DFT results

the gas-phase dissociative ionization e⁻ + CdBr2 → CdBr⁺ + Br + 2 e⁻
functional: PBE0-D3(BJ)//ωB97X-D3(BJ)
remark: not checked against measurements
thermodynamic threshold (T = 0 K): 11.85 eV

Cl on O's site in amorphous Ga-Zn oxide (Ga:Zn = 5:1), at an O site originally bonded to Ga at 1.87 Å, Ga at 1.93 Å, Ga at 1.95 Å, Fermi level at the conduction band minimum, against ½Cl2 and ½O2
functional: HISS
remark: a learned potential made the glass; not checked against measurements; one site in one model; includes a lasting rearrangement of the glass
formation energy of the defect in the +1 charge state: 3.87 eV
formation energy of the defect in the -1 charge state: 3.30 eV

HfO2/SiO2 on Si(001) (model 2), O atom (bonded to 2 Si at 1.63 to 1.67 Å with an angle of 130°; 3.3 Å from the defect's centre; 1.1 Å into the amorphous SiO2 from the Si/SiO2 interface at the channel's lower face) at a Si dangling bond (backed by three Si) (charge 0; spin moment 1 μB; 0.6 Å into the Si from the Si/SiO2 interface at the channel's lower face) in a stack
functional: PBEsol ΔSCF on HSE06 geometries
remark: atoms' shifts narrowly missed their lab check; one small model of the interface; the mean of any spin-split line
O 1s BE shift vs. the same atom without the defect: -0.05 eV

O vacancy near the interface of SiO₂-on-Si(001) (structure model 2), 0.3 Å into the amorphous SiO2 from interface 1, total charge 0, reaction: Si-Si + H2O → Si-OH + H-Si
functional: r²SCAN+rVV10 + transition-state theory with a kT/h prefactor
remark: one path at one site in one model; the bonds that change differ from those named; not checked against measurements
log10(k_forward [s⁻¹]), ZPE included, at 125 °C: 10.4
log10(k_forward [s⁻¹]), ZPE included, at 400 °C: 11.7
log10 of the reverse-reaction rate per second with zero-point vibrational energy correction, 125 °C: -10.9
log10 of the reverse-reaction rate per second with zero-point vibrational energy correction, 400 °C: -0.9

an extra Co atom in porous organosilicate glass (SiCOH) with two methyl groups to three Si, Fermi level at mid-gap
functional: r²SCAN+rVV10 on r²SCAN geometries
remark: not checked against measurements; the glass is a bond-switching model; a higher charge may be more stable
minimum-energy charge state q: 1 e

(101)-oriented α-cristobalite SiO₂ with 4.9 single surface silanol groups per square nanometer, etch step (*O)3SiH + H2O(g) → (*O)3Si(OH) + H2(g) (H2O replacing H), simulation box with 1.63 nm² in-plane area
functional: transition-state theory on HSE06-D3(BJ)//r²SCAN+rVV10
remark: r2SCAN+rVV10 missed its lab check on barriers
log base 10 of the number of barrier crossings per second per open site from the gas at 250 °C and 1 Torr: -9.7
log base 10 of the number of barrier crossings per second per open site from the gas at 600 °C and 1 Torr: -5.0
log10 of the rate constant in s⁻¹ for reaction from the adsorbed state at 25 °C: -18.6
log10 of the rate constant in s⁻¹ for reaction from the adsorbed state at 250 °C: -5.3
log10 of the rate constant in s⁻¹ for reaction from the adsorbed state at 600 °C: 1.7

amorphous In-Ga-Zn oxide (In:Ga:Zn = 5:1:6), O atom (bonded to 2 In, 1 Ga and 1 Zn at 1.84 to 2.47 Å), defect-free, quenched sample 4
functional: r²SCAN
remark: such values missed their lab check; a learned potential made the glass
C_Q (e²qQ/h) of ¹⁷O: 3.06 MHz
η_Q: 0.74

gaseous TaCl2(OH), name: dichloro(hydroxo)tantalum
functional: r²SCAN-D4//ωB97X-D3(BJ)
remark: not checked against measurements
VDE of the anion: 1.24 eV

YAG (Y₃Al₅O₁₂), phosphorus incorporated on the aluminum sublattice, 24d site, 4 oxygen neighbours, average distance 1.77 Å, growth conditions that minimize the formation energy, with phosphorus at 0 eV and aluminum at -2.44 eV relative to the pure elements
functional: r²SCAN with HSE06 band edges
remark: not checked against measurements
E_form at the VBM (q = +2): -6.69 eV
E_form at the VBM (q = 0): 3.60 eV
formation energy ΔE_f with the Fermi level at the center of the bandgap: -0.44 eV

4H-SiC in P63mc, interstitial Ni, 4H polytype, charge +2, spin 1, about C3v symmetry, nucleus: Si with 4 C at 1.85 to 1.94 Å and 1 Ni at 2.56 Å, 2.56 Å from the atom with the most spin, mean of 3 alike
functional: HSE06
atomic spin population (Voronoi partitioning): 0.004 electrons
l = 0 projected spin population in the atom's PAW sphere: 0.001 electrons
p-orbital spin population in the atom's PAW sphere: 0.003 electrons
atomic d spin population ρ_d (PAW sphere): 0.001 electrons

amorphous mixed oxide of indium, gallium and zinc in the atomic proportions 2:1:3, O atom (bonded to 2 In and 2 Zn; 3.06 Å from the defect) at interstitial H (charge -1; as a hydroxyl; nearest metals Zn at 2.4 Å, Zn at 2.5 Å, In at 2.6 Å, In at 2.6 Å and In at 2.7 Å)
functional: HSE06 on r²SCAN geometries
remark: such values missed their lab check; a learned potential made the glass; metals trap two of the electrons, and in HSE06 such forms are almost never as stable as charge +1; includes a lasting rearrangement of the glass
C_Q (e²qQ/h) of ¹⁷O: -0.86 MHz

the gas-phase reaction Zr(OEt)4 + H2S → Zr(OEt)3(SH) + EtOH
functional: PBE0-D3(BJ)
absolute wavenumber of the transition state's imaginary normal mode: 770 1/cm
breaking S-H bond length in the transition state: 1.558 Å
breaking Zr-O bond length in the transition state: 2.093 Å
forming O-H bond length in the transition state: 1.292 Å
forming Zr-S bond length in the transition state: 2.928 Å

amorphous mixed oxide of indium, gallium and zinc in the atomic proportions 3:2:1, Zn atom (bonded to 4 O at 1.90 to 2.07 Å), quenched structure 1, no defects
functional: HSE06 on r²SCAN geometries
remark: such values missed their lab check; a learned potential made the glass
⁶⁷Zn NMR quadrupolar coupling parameter C_Q: 19.8 MHz

CCHCHC adsorbed on Ru(0001) precovered with 2.0 CN per nm², 1.02 nm² cell
functional: r²SCAN+rVV10//rev-vdW-DF2
remark: the same calculation in rev-vdW-DF2 missed its lab check on clean surfaces
reaction energy of formation from gaseous CH₄ and gaseous H₂: 3.95 eV
adsorption energy relative to that on the clean surface (positive = destabilized): 0.14 eV

Ga₂O₃ in No. 12, prototype: β-Ga2O3, cell: b < c < a, beta = 104°, uniaxial strain ⊥ (001), lateral cell vectors fixed
functional: r²SCAN
remark: past the first instability in r2SCAN
stiffness of the softest long-wavelength acoustic mode at a tensile strain of 10.5%: -31.4 GPa

cyclo[CH(SiI)CHCHCHCH]* decomposition to adsorbed cyclopentadienyl and SiI* over Ni-terminated δ-Ni₂Si(100) (indexed with b < a < c)
functional: harmonic transition-state theory on rev-vdW-DF2
remark: this method missed its lab check on barriers; a bond is so stretched that an adsorbate may be little more than its pieces
log10 of the reverse rate constant in s⁻¹ at 300 °C, per site at unit coverages: 6.7

a-TiO₂ with an OH site density of 4.1 sites/nm², H2 adsorbed on a full inhibitor layer of bis(dimethylamino)dimethylsilane (bound by SiMe2(NMe2)2 + H* → SiC4H12N* + C2H7N; 2.0 per nm²), surface cell area 1.46 nm², p = 10 Pa
functional: transition-state theory on rev-vdW-DF2//r²SCAN+rVV10
remark: r2SCAN+rVV10 missed its lab check on layers' densities and losses; one patch of a glass that a learned potential made
log10 of the equilibrium fractional coverage by the intact molecule at 250 °C, ignoring reactions: -8.9

Heusler LiAg₂In in No. 225, r2SCAN-relaxed structure
functional: PBEsol
G/A (ballistic) across (001): 0.799 ×10¹⁵ S/m²
G/A (ballistic) across (110): 0.770 ×10¹⁵ S/m²
G/A (ballistic) across (111): 0.796 ×10¹⁵ S/m²

one Pb atom on suspended single-layer 1H-MoS₂ containing one Mo vacancy, relaxed adsorbed position, 80 atoms per periodic cell of the sheet
functional: r²SCAN+rVV10
absolute HOMO level on the vacuum scale, atom side: -5.31 eV
ε_LUMO relative to E_vac on the atom's side: -4.91 eV

bare RuAl(110) surface, surface Al atom (bonded to 6 Ru and 2 Al, and to Ta of the adsorbate; 0.3 Å below the adsorbate-free surface's top heavy atom) beside intact adsorbed TaCl5, at a coverage of 1.00/nm²
functional: r²SCAN on r²SCAN+rVV10 geometries
remark: at best metastable, as a reacted form is lower
ground-state Bader charge of Al: 1.66 e
Bader charge of Al with the core hole (hole charge included): 0.14 e

β-phase Ga₂O₃ (C2/m) at a doping level of 1.6×10²¹ cm⁻³ (Sb substituting for 4.17% of the Ga atoms), ordered array of neutral impurities, 6 nearest-neighbor O, pure host's r2SCAN lattice, local symmetry C_s, spin-orbit coupling neglected
functional: TASK on r²SCAN geometries
remark: not checked against measurements; another form is close in energy, and other methods may prefer it
calculated occupied–unoccupied gap of the doped cell on the sampled k-grid: 1.808 eV

bare (111) face of copper, reaction HfCp(NMe2)3 → C11H22HfN3* + H* (by C-H scission; HfCp(NMe2)3 = (cyclopentadienyl)tris(dimethylamido)hafnium), 0.88 nm² of surface per supercell
functional: r²SCAN+rVV10
remark: this method missed its lab check on barriers
ΔE‡ relative to the separated reactants: -0.64 eV

one Au atom on free-standing pristine monolayer InSe
functional: r²SCAN+rVV10
remark: this method missed its lab check
adsorption energy at the most stable site, relative to the isolated atom (positive = bound): 2.23 eV
ΔE at the most stable site vs. bulk Au: 1.58 eV

Ir(CH₂CHCH₂)₂(CH₂CHCH) dissociation into Ir(CH₂CHCH₂)₂ and CH₂CHCH on the Si-terminated (011) surface of IrSi (lattice axes b < a < c)
functional: RPBE//rev-vdW-DF2
remark: this method puts whole depositions too far uphill
reaction energy with each species adsorbed separately: -0.68 eV